Calculations on monoclinic Be$_{2}$Zn$_{2}$STe$_{3}$ (Pm) with WC yield a computed bandgap of 1.01 eV. Calculations on Al2S2IBr (Cm) (+3.6% shear strain between [010] and [100]) with HSE06+D3 yield a computed bandgap of 2.84 eV. Calculations on cubic cadmium(II) oxide (CdO) (Fm$\bar{3}$m) (with the lattice vectors of CaO) with r2SCAN+rVV10 yield a computed bandgap of 0.00 eV. In experiments on unstrained CdO (rocksalt, Fm-3m), the band gap is 0.84 eV (300 K, indirect). With HSE06 hybrid DFT, we obtain for AlB2P2As (I-4m2) (-1.5% biaxial strain in the (100) plane) a computed bandgap of 1.13 eV.